Calculated properties

compound	symmetry	method	remark	Poisson's ratio (Hill average)
Sr3Al	P4/mmm	PBEsol	doubtful	0.242